DFT results

When Zr₃ScC₃ [C2/m, #12] is calculated with r2SCAN+rVV10, the elastic shear modulus is 98 GPa and the elastic modulus is 241 GPa.
We ran r2SCAN on Y7As3Se6 [P-31m] and found that its elastic shear modulus is 37 GPa and its elastic modulus is 90 GPa.
We ran r2SCAN on B₆AsP₅ [C222, #21] and found that its elastic shear modulus is 167 GPa and its elastic modulus is 374 GPa.
When Al₂ZrGe [I4/mmm, #139] is calculated with r2SCAN, the elastic shear modulus is 72 GPa and the elastic modulus is 178 GPa.
When Ta4N5 [I4/m] is calculated with r2SCAN, the elastic shear modulus is 182 GPa and the elastic modulus is 458 GPa.
When Bi2Ge2S5 [P-3m1] is calculated with r2SCAN+rVV10, the elastic shear modulus is 27 GPa and the elastic modulus is 67 GPa.
We ran r2SCAN on SnMgO₃ [P3̄1c, #163] and found that its elastic shear modulus is 77 GPa and its elastic modulus is 197 GPa.
When Ti₇Sr₈SiO₂₄ [Pm3̄m, #221] is calculated with r2SCAN, the elastic shear modulus is 127 GPa and the elastic modulus is 311 GPa.
We ran r2SCAN on CsTa3W6Si18N36 [P-6m2] and found that its elastic shear modulus is 45 GPa and its elastic modulus is 112 GPa.
When WO₃ [P4̄2₁m, #113] is calculated with r2SCAN, the elastic shear modulus is 72 GPa and the elastic modulus is 185 GPa.
We ran r2SCAN on TaWTcC2N [Pmm2] and found that its elastic shear modulus is 265 GPa and its elastic modulus is 646 GPa.
When L12 AlCu₃ is calculated with r2SCAN, the elastic shear modulus is 49 GPa and the elastic modulus is 132 GPa. In the lab, AlCu3 (bcc, Im-3m) shows a Young's modulus of 81.4 GPa (polycrystal, 873 K).
We ran r2SCAN on HfCa₄N₄ [P1̄, #2] and found that its elastic shear modulus is 45 GPa and its elastic modulus is 115 GPa.
When Ni₄MgLa [F4̄3m, #216] is calculated with r2SCAN, the elastic shear modulus is 48 GPa and the elastic modulus is 127 GPa.
When PdTl2In [Cmce] is calculated with r2SCAN, the elastic shear modulus is 8 GPa and the elastic modulus is 23 GPa.
We ran r2SCAN on Mg3Mn2Ti5N10 [P-1] and found that its elastic shear modulus is 137 GPa and its elastic modulus is 332 GPa.
We ran r2SCAN on Zr4N5 [R-3m] and found that its elastic shear modulus is 94 GPa and its elastic modulus is 246 GPa.
We ran r2SCAN on U₂YRbO₈ [R3̄m, #166] and found that its elastic shear modulus is 50 GPa and its elastic modulus is 132 GPa.
We ran r2SCAN on Mo₁₀Rb₃N₁₅ [Amm2, #38] and found that its elastic shear modulus is 57 GPa and its elastic modulus is 154 GPa.
We ran r2SCAN on In₁₅HgO₂₄ [P2/c, #13] and found that its elastic shear modulus is 61 GPa and its elastic modulus is 162 GPa.
When Ta2Co2GaAs [I-42d] is calculated with r2SCAN, the elastic shear modulus is 109 GPa and the elastic modulus is 277 GPa.
When Co2Ni3Pt9 [P2/m] is calculated with r2SCAN, the elastic shear modulus is 91 GPa and the elastic modulus is 241 GPa.
We ran r2SCAN+rVV10 on TaSr₂O₄ [I4/mmm, #139] and found that its elastic shear modulus is 68 GPa and its elastic modulus is 178 GPa.
We ran r2SCAN on Hf₂N₂Te [C2/c, #15] and found that its elastic shear modulus is 49 GPa and its elastic modulus is 126 GPa.
When Be₃Ni [Immm, #71] is calculated with r2SCAN, the elastic shear modulus is 104 GPa and the elastic modulus is 257 GPa.
When Ti₄C₃As [P6₃/mmc, #194] is calculated with PBEsol, the elastic shear modulus is 115 GPa and the elastic modulus is 293 GPa.
We ran r2SCAN on SnInLaCaO₆ [Pc, #7] and found that its elastic shear modulus is 72 GPa and its elastic modulus is 187 GPa.
When Al₈CON₆ [Pmn2₁, #31] is calculated with r2SCAN, the elastic shear modulus is 121 GPa and the elastic modulus is 302 GPa.
We ran r2SCAN on Cu3MoAsSe3 [Cmc21] and found that its elastic shear modulus is 26 GPa and its elastic modulus is 65 GPa.
We ran r2SCAN on Pt₄VTi₃Si₄ [P4̄3m, #215] and found that its elastic shear modulus is 74 GPa and its elastic modulus is 194 GPa.
We ran r2SCAN on GaZnPS [R3m, #160] and found that its elastic shear modulus is 47 GPa and its elastic modulus is 118 GPa.
When Na15Ag(CN2)8 [Cm] is calculated with r2SCAN, the elastic shear modulus is 22 GPa and the elastic modulus is 57 GPa.